Formula; System; Method; Remark; Result
cubic BN (F-43m) doped with Be on 6.25% of the B sites (5.3×10²¹ cm⁻³); neutral dopants arranged periodically, fixed undoped r2SCAN cell, without spin-orbit interaction; LAK on r²SCAN geometries; the same calculation in HSE06 missed its lab check; "optical effective mass of the undoped host at the same hole concentration in the rigid-band approximation 0.752 m_e; unscreened ħω_p (undoped host, rigid bands, same hole concentration) 3.12 eV"
I-doped 2H-MoTe2 (P63/mmc) with 2.08% of Te sites substituted (5.4×10²⁰ cm⁻³); layered crystal in bulk form, neutral dopant superlattice, r2SCAN+rVV10 cell parameters of the undoped host, SOC excluded; r²SCAN on r²SCAN+rVV10 geometries; the same calculation in HSE06 missed its lab check; "electron effective mass from the plasma frequency (undoped host, rigid bands, same n) 0.603 m_e; unscreened Drude plasma frequency of the pure host with equivalent rigid-band electron doping 1.11 eV"
cubic SrTiO3 (Pm-3m) doped with Y on 3.7% of the Sr sites (6.2×10²⁰ cm⁻³); neutral dopants arranged periodically, fixed undoped r2SCAN cell, without spin-orbit interaction; TASK on r²SCAN geometries; "the same calculation in HSE06 missed its lab check; forms that distort the whole host were lower"; "electron effective mass from the plasma frequency (undoped host, rigid bands, same n) 0.748 m_e; unscreened Drude plasma frequency of the pure host with equivalent rigid-band electron doping 1.07 eV"
BP (F-43m) with Te on 6.25% of the P sites (2.7×10²¹ cm⁻³); periodic array of neutral dopants, at the undoped r2SCAN lattice, no spin-orbit coupling; HSE06 on r²SCAN geometries; this method missed its lab check; "electron effective mass from the plasma frequency (undoped host, rigid bands, same n) 0.433 m_e; unscreened Drude plasma frequency of the pure host with equivalent rigid-band electron doping 2.92 eV"
diamond (Fd-3m) with B on 0.781% of the C sites (1.4×10²¹ cm⁻³); periodic array of neutral dopants, at the undoped r2SCAN lattice, no spin-orbit coupling; r2SCAN; the same calculation in HSE06 missed its lab check; "optical effective mass of the undoped host at the same hole concentration in the rigid-band approximation 0.495 m_e; unscreened ħω_p (undoped host, rigid bands, same hole concentration) 1.96 eV"
α-phase Ga2O3 (space group R-3c) with 3.12% of the Ga atoms replaced by Ta (1.3×10²¹ cm⁻³); periodic array of neutral dopants, undoped r2SCAN lattice, site symmetry 1, no SOC; TASK on r²SCAN geometries; "the same calculation in HSE06 missed its lab check; another form is close in energy, and other methods may prefer it; dopant states pin the Fermi level, so the carrier count is an estimate"; "electron effective mass from the plasma frequency (undoped host, rigid bands, same n) 0.400 m_e; unscreened Drude plasma frequency of the pure host with equivalent rigid-band electron doping 1.62 eV"
BAs (F-43m) with Ge on 1.56% of the As sites (5.7×10²⁰ cm⁻³); periodic array of neutral dopants, at the undoped r2SCAN lattice, no spin-orbit coupling; TASK on r²SCAN geometries; the same calculation in HSE06 missed its lab check; "optical effective mass of the undoped host at the same hole concentration in the rigid-band approximation 0.292 m_e; unscreened ħω_p (undoped host, rigid bands, same hole concentration) 1.64 eV"
BAs (F-43m) with 3.12% of the B atoms replaced by Sn (1.1×10²¹ cm⁻³); neutral dopants arranged periodically, fixed undoped r2SCAN cell, without spin-orbit interaction; TASK on r²SCAN geometries; the same calculation in HSE06 missed its lab check; "electron effective mass from the plasma frequency (undoped host, rigid bands, same n) 0.347 m_e; unscreened Drude plasma frequency of the pure host with equivalent rigid-band electron doping 2.13 eV"
InAlP2 (P-4m2) with Ge on 6.25% of the P sites (1.4×10²¹ cm⁻³); ordered alloy, periodic array of neutral dopants, at the undoped r2SCAN lattice, no spin-orbit coupling; r2SCAN; the same calculation in HSE06 missed its lab check; "optical effective mass of the undoped host at the same hole concentration in the rigid-band approximation 0.694 m_e; unscreened ħω_p (undoped host, rigid bands, same hole concentration) 1.64 eV"
cubic BN (F-43m) doped with Se on 3.12% of the N sites (2.7×10²¹ cm⁻³); neutral dopants arranged periodically, fixed undoped r2SCAN cell, without spin-orbit interaction; r2SCAN; the same calculation in HSE06 missed its lab check; "electron effective mass from the plasma frequency (undoped host, rigid bands, same n) 0.442 m_e; unscreened Drude plasma frequency of the pure host with equivalent rigid-band electron doping 2.88 eV"
cubic BN (F-43m) doped with C on 3.12% of the N sites (2.7×10²¹ cm⁻³); ordered neutral dopants, r2SCAN lattice parameters of the pristine host, site symmetry -43m, spin-orbit coupling neglected; r2SCAN; "the same calculation in HSE06 missed its lab check; another form is close in energy, and other methods may prefer it"; "optical effective mass of the undoped host at the same hole concentration in the rigid-band approximation 0.725 m_e; unscreened ħω_p (undoped host, rigid bands, same hole concentration) 2.25 eV"
Be-substituted GaP (F-43m, 3.12% Be occupancy on the Ga site, 7.7×10²⁰ cm⁻³); neutral dopants arranged periodically, fixed undoped r2SCAN cell, without spin-orbit interaction; r2SCAN; the same calculation in HSE06 missed its lab check; "optical effective mass of the undoped host at the same hole concentration in the rigid-band approximation 0.456 m_e; unscreened ħω_p (undoped host, rigid bands, same hole concentration) 1.53 eV"